Simulation summary

A pair of substitutional silicon (replacing copper) and interstitial carbon atoms in Cu (space group Fm-3m) (separated by 4.04 Å, 1 host atom adjacent to both, 6 Cu around C, 108-site supercell) was studied in PBEsol on rescaled r2SCAN geometries (remark: not checked against measurements), where its E_bind (> 0 attractive, < 0 repulsive) equals 0.005 eV.